Computed values

Calculations on an O atom (neighbours Ga at 1.85 Å (which has 3 O), Zn at 2.02 Å (4 O), In at 2.03 Å (4 O); 3.4 Å from the defect) at an O vacancy (charge +1; the missing O was bonded to 2 In, 1 Ga and 1 Zn; nearest metals Ga at 1.8 Å, Zn at 2.3 Å, In at 2.4 Å, In at 3.1 Å and Ga at 3.7 Å) in amorphous InGaZnO4 of low density (5.24 g/cm³) with HSE06 on r2SCAN geometries (remark: not checked against measurements; a learned potential made the glass; this form is never the stable one in HSE06) yield an isotropic ¹⁷O hyperfine coupling of -68.0 MHz, a principal ¹⁷O hyperfine value (smallest in size) of -59.1 MHz, a principal ¹⁷O hyperfine value (middle in size) of -60.3 MHz and a principal ¹⁷O hyperfine value (largest in size) of -84.5 MHz.